Calculated properties

Formula, System, Theory, Remark, Result
a-InGaZnO₄ model prepared by cooling at 270 K/ps, "O atom (bonded to 2 Ga and 1 Zn; 3.80 Å from the defect) at interstitial H (charge -1; as a hydroxyl; nearest metals Zn at 2.5 Å, In at 2.5 Å, In at 2.7 Å, Zn at 2.7 Å and Zn at 2.8 Å)", HSE06 on r2SCAN geometries, "such values missed their lab check; a learned potential made the glass; the structure isn't a minimum in HSE06; it may ionize in a larger cell; metals trap two of the electrons, and in HSE06 such forms are almost never as stable as charge +1; includes a lasting rearrangement of the glass; the sign means little, as η is near 1", quadrupole coupling C_Q of ¹⁷O -4.32 MHz
the gas-phase reaction [PbF2]2 → 2 PbF2, -, a collision-limit estimate on CCSD(T)//PBE0-D3(BJ), not checked against measurements, log10 of an upper bound on the high-pressure rate constant in s⁻¹ (200 °C) -1.2; log10 of an upper bound on the high-pressure rate constant in s⁻¹ (300 °C) 2.1; log10 of an upper bound on the high-pressure rate constant in s⁻¹ (400 °C) 4.5